First-principles data

Compound, Space group, Case, Method, Remark, Result, experiment
Li₈Ge, I4/mmm, -, HSE12s, -, theoretical band gap 0.00 eV, -
Ga2NSb, P3m1, -, HSE06, -, volume 18.7 Å³ per atom, -
chalcopyrite AgInSe2, I-42d, -, evGW0@r2SCAN, -, onset of strong absorption (10 per μm) 2.144 eV; reflectance at 589 nm 25.17 %; refractive index at 589 nm 2.937; extinction coefficient at 589 nm 0.447; refractive index at 193 nm 2.439; extinction coefficient at 193 nm 1.613, "refractive index 2.62 (chalcopyrite, at 10600 nm)"
CaSr₂NP, Imma, -, HSE06, doubtful: it includes the strain energy of another functional's geometry, energy of formation -0.94 eV per atom, -
LuHOSe, P21/m, -, PBEsol, doubtful, hole mass (harmonic mean over directions) 0.715 m_e, -
cubic PbRbCl₃, -, -, SG4, -, energy of formation -1.40 eV per atom, -
FeOCl, P2/c, -, r2SCAN+rVV10, -, largest spin moment on one atom 3.868 μB, -
SeS, P1, "+3% biaxial strain in the (001) plane, other dimensions held", DSH, -, theoretical band gap 3.38 eV, -